crystal  system  method  remark  lowest segregation energy E_seg,min with respect to the most stable solute site in bulk Cu (negative if bound) [eV]
Ti at the Σ5 (210)[001] symmetric tilt grain boundary in fcc Cu  1.17 solute atoms per nm²  RPBE  the same calculation in r2SCAN missed its lab check  -0.29